Relaxed structures from a DFT study of B on Ge's site next to N on Ge's site in Ge (Fd-3m); at the measured lattice

They can include metastable forms, forms that only their symmetry keeps from distorting, and reference structures, such as a clean host or a free molecule. Many lattices were held, and may come from another functional. Learned potentials proposed many of the starting structures, and made any amorphous part.

A supercell with the defect (1 B, 62 Ge and 1 N atoms), relaxed in r2SCAN:
64
Lattice="-11.3141 0.0001 0 -0.0001 11.3155 0 0 0 -11.3156" pbc="T T T"
Ge -10.707 0.507 -10.702
Ge -4.846 0.691 -10.707
Ge -2.087 3.435 -10.729
Ge -1.912 9.294 -10.708
Ge -7.8 3.497 -10.626
Ge -10.579 6.34 -10.588
Ge -4.909 6.383 -10.634
Ge -7.74 9.173 -10.588
Ge -0.703 2.038 -9.256
Ge -6.318 2.106 -9.254
Ge -3.513 4.9 -9.261
Ge -3.449 10.597 -9.252
Ge -9.178 4.913 -9.175
Ge -6.321 7.759 -9.173
Ge -0.667 7.768 -9.182
Ge -9.178 10.572 -9.193
Ge -7.789 0.715 -7.778
Ge -2.13 0.711 -7.779
Ge -10.644 3.502 -7.801
Ge -4.96 3.553 -7.819
Ge -7.777 6.363 -7.778
Ge -2.136 6.369 -7.784
Ge -10.579 9.173 -7.755
Ge -4.91 9.219 -7.797
Ge -3.562 2.145 -6.395
Ge -0.729 4.942 -6.356
Ge -6.369 4.957 -6.371
Ge -6.359 10.606 -6.359
Ge -0.695 10.609 -6.378
Ge -9.263 2.108 -6.325
Ge -9.178 7.76 -6.327
Ge -3.513 7.847 -6.315
Ge -4.958 0.748 -4.951
Ge -7.828 3.555 -4.969
Ge -4.961 6.404 -4.967
Ge -2.166 3.522 -4.936
Ge -10.644 6.387 -4.916
Ge -7.8 9.211 -4.911
Ge -2.087 9.314 -4.85
Ge -10.719 0.674 -4.84
Ge -6.404 2.154 -3.568
Ge -3.563 4.98 -3.559
Ge -9.265 4.911 -3.522
Ge -6.318 7.84 -3.519
Ge -0.703 7.844 -3.452
Ge -9.244 10.591 -3.452
Ge -1.024 1.971 -3.387
Ge -3.394 10.931 -3.402
N -2.412 0.982 -2.398
Ge -4.956 3.535 -2.162
Ge -7.774 0.709 -2.124
Ge -10.72 3.425 -2.089
Ge -7.789 6.362 -2.13
Ge -2.13 6.365 -2.126
Ge -4.847 9.294 -2.105
Ge -10.707 9.287 -1.919
Ge -3.393 1.986 -1.029
Ge -9.244 2.038 -0.69
Ge -6.358 4.943 -0.706
Ge -0.695 4.964 -0.709
Ge -9.177 7.778 -0.671
Ge -3.449 7.838 -0.696
Ge -6.354 10.605 -0.703
B -0.357 10.271 -0.368

A supercell with the defect (1 B, 62 Ge and 1 N atoms), relaxed in HSE06:
64
Lattice="-11.3141 0.0001 0 -0.0001 11.3155 0 0 0 -11.3156" pbc="T T T"
Ge -10.701 0.506 -10.695
Ge -4.845 0.693 -10.713
Ge -2.092 3.431 -10.731
Ge -1.916 9.288 -10.703
Ge -7.801 3.496 -10.627
Ge -10.582 6.337 -10.588
Ge -4.908 6.381 -10.632
Ge -7.739 9.172 -10.587
Ge -0.703 2.039 -9.258
Ge -6.316 2.107 -9.258
Ge -3.513 4.898 -9.261
Ge -3.452 10.599 -9.254
Ge -9.178 4.913 -9.177
Ge -6.32 7.76 -9.174
Ge -0.666 7.768 -9.183
Ge -9.176 10.57 -9.189
Ge -7.784 0.716 -7.778
Ge -2.129 0.709 -7.779
Ge -10.641 3.499 -7.802
Ge -4.961 3.55 -7.818
Ge -7.777 6.362 -7.777
Ge -2.135 6.367 -7.781
Ge -10.582 9.173 -7.752
Ge -4.908 9.217 -7.796
Ge -3.56 2.145 -6.397
Ge -0.722 4.943 -6.357
Ge -6.369 4.955 -6.369
Ge -6.357 10.606 -6.358
Ge -0.698 10.608 -6.376
Ge -9.264 2.107 -6.325
Ge -9.178 7.762 -6.328
Ge -3.513 7.847 -6.312
Ge -4.956 0.75 -4.95
Ge -7.829 3.553 -4.967
Ge -4.961 6.403 -4.965
Ge -2.166 3.526 -4.94
Ge -10.642 6.387 -4.914
Ge -7.801 9.212 -4.91
Ge -10.724 0.679 -4.84
Ge -2.093 9.316 -4.846
Ge -6.405 2.152 -3.566
Ge -3.56 4.982 -3.559
Ge -9.264 4.911 -3.52
Ge -6.315 7.844 -3.521
Ge -0.704 7.845 -3.453
Ge -9.248 10.594 -3.454
Ge -1.034 1.974 -3.389
Ge -3.392 10.942 -3.4
N -2.42 0.994 -2.408
Ge -4.956 3.535 -2.164
Ge -7.777 0.708 -2.123
Ge -10.725 3.425 -2.094
Ge -7.784 6.362 -2.131
Ge -2.129 6.365 -2.124
Ge -4.845 9.299 -2.108
Ge -10.701 9.28 -1.92
Ge -3.392 1.985 -1.039
Ge -9.248 2.04 -0.693
Ge -6.356 4.943 -0.706
Ge -0.698 4.961 -0.708
Ge -9.175 7.775 -0.669
Ge -3.452 7.84 -0.699
Ge -6.356 10.606 -0.705
B -0.348 10.258 -0.357

A supercell with the defect (1 B, 62 Ge and 1 N atoms), relaxed in PBEsol:
64
Lattice="-11.3141 0.0001 0 -0.0001 11.3155 0 0 0 -11.3156" pbc="T T T"
Ge -10.722 0.501 -10.712
Ge -4.841 0.695 -10.708
Ge -2.084 3.434 -10.735
Ge -1.9 9.301 -10.715
Ge -7.799 3.495 -10.623
Ge -10.577 6.345 -10.592
Ge -4.909 6.381 -10.633
Ge -7.74 9.177 -10.592
Ge -0.704 2.036 -9.259
Ge -6.31 2.106 -9.253
Ge -3.51 4.893 -9.264
Ge -3.446 10.592 -9.255
Ge -9.179 4.912 -9.175
Ge -6.32 7.758 -9.173
Ge -0.666 7.769 -9.184
Ge -9.18 10.579 -9.202
Ge -7.792 0.717 -7.78
Ge -2.133 0.709 -7.779
Ge -10.651 3.504 -7.802
Ge -4.955 3.55 -7.814
Ge -7.778 6.362 -7.778
Ge -2.137 6.371 -7.786
Ge -10.577 9.177 -7.76
Ge -4.909 9.218 -7.796
Ge -3.559 2.14 -6.387
Ge -0.733 4.944 -6.358
Ge -6.367 4.953 -6.367
Ge -6.363 10.604 -6.363
Ge -0.691 10.612 -6.382
Ge -9.267 2.109 -6.325
Ge -9.179 7.76 -6.326
Ge -3.51 7.849 -6.308
Ge -4.963 0.741 -4.95
Ge -7.831 3.554 -4.968
Ge -4.956 6.4 -4.965
Ge -2.159 3.519 -4.934
Ge -10.651 6.389 -4.918
Ge -7.799 9.208 -4.909
Ge -10.72 0.672 -4.835
Ge -2.084 9.321 -4.85
Ge -6.404 2.152 -3.565
Ge -3.56 4.973 -3.554
Ge -9.269 4.91 -3.523
Ge -6.309 7.839 -3.519
Ge -1.025 1.965 -3.381
Ge -0.704 7.847 -3.45
Ge -9.246 10.584 -3.45
Ge -3.389 10.937 -3.401
N -2.421 0.987 -2.403
Ge -4.961 3.534 -2.154
Ge -7.777 0.708 -2.123
Ge -10.722 3.42 -2.088
Ge -7.792 6.364 -2.132
Ge -2.133 6.365 -2.125
Ge -4.841 9.295 -2.109
Ge -10.721 9.297 -1.913
Ge -3.387 1.985 -1.035
Ge -9.245 2.036 -0.684
Ge -6.362 4.948 -0.703
Ge -0.692 4.968 -0.711
Ge -9.179 7.786 -0.678
Ge -3.446 7.842 -0.691
Ge -6.35 10.607 -0.705
B -0.352 10.269 -0.366

A supercell with the defect (1 B, 62 Ge and 1 N atoms), relaxed in RPBE:
64
Lattice="-11.3141 0.0001 0 -0.0001 11.3155 0 0 0 -11.3156" pbc="T T T"
Ge -10.727 0.509 -10.719
Ge -4.844 0.696 -10.706
Ge -2.088 3.436 -10.73
Ge -1.912 9.311 -10.725
Ge -7.8 3.497 -10.625
Ge -10.58 6.348 -10.593
Ge -4.909 6.382 -10.634
Ge -7.745 9.177 -10.592
Ge -0.704 2.039 -9.259
Ge -6.312 2.107 -9.254
Ge -3.512 4.895 -9.264
Ge -3.451 10.594 -9.254
Ge -9.181 4.914 -9.176
Ge -6.323 7.76 -9.175
Ge -0.676 7.776 -9.191
Ge -9.186 10.586 -9.204
Ge -7.791 0.721 -7.781
Ge -2.132 0.711 -7.778
Ge -10.649 3.503 -7.803
Ge -4.957 3.55 -7.813
Ge -7.779 6.363 -7.779
Ge -2.142 6.372 -7.787
Ge -10.58 9.177 -7.763
Ge -4.91 9.219 -7.797
Ge -3.56 2.14 -6.386
Ge -0.731 4.944 -6.358
Ge -6.368 4.954 -6.368
Ge -6.362 10.605 -6.36
Ge -0.692 10.611 -6.381
Ge -9.267 2.108 -6.325
Ge -9.181 7.761 -6.329
Ge -3.512 7.849 -6.309
Ge -7.829 3.554 -4.967
Ge -4.957 6.399 -4.964
Ge -4.954 0.736 -4.943
Ge -2.155 3.515 -4.929
Ge -10.65 6.389 -4.918
Ge -7.801 9.209 -4.911
Ge -2.089 9.316 -4.851
Ge -10.715 0.676 -4.839
Ge -6.401 2.151 -3.565
Ge -3.56 4.971 -3.554
Ge -9.268 4.911 -3.522
Ge -6.311 7.841 -3.52
Ge -0.704 7.846 -3.453
Ge -9.245 10.587 -3.452
Ge -1.011 1.96 -3.376
Ge -3.381 10.922 -3.391
N -2.368 0.938 -2.354
Ge -7.775 0.709 -2.124
Ge -10.716 3.423 -2.092
Ge -4.953 3.527 -2.149
Ge -7.79 6.365 -2.135
Ge -2.132 6.364 -2.126
Ge -4.844 9.293 -2.11
Ge -10.726 9.304 -1.921
Ge -3.38 1.975 -1.02
Ge -9.245 2.038 -0.686
Ge -6.361 4.945 -0.705
Ge -0.693 4.966 -0.71
Ge -9.185 7.789 -0.685
Ge -3.451 7.841 -0.694
Ge -6.353 10.607 -0.704
B -0.374 10.289 -0.386
